With r²SCAN+rVV10, we obtain for Sn adatom on a free-standing 1H-MoTe$_{2}$ monolayer containing a single top-layer Te vacancy (saddle-point geometry for through-sheet diffusion) a height above the sheet's mid-plane of -2.05 Å, a Bader charge of Sn of 0.39 e, a Hirshfeld moment of Sn of 0.00 μB, a net spin moment of 0.0 μB, a shortest Sn-Te distance of 2.66 Å and a shortest Sn-Mo distance of 2.69 Å.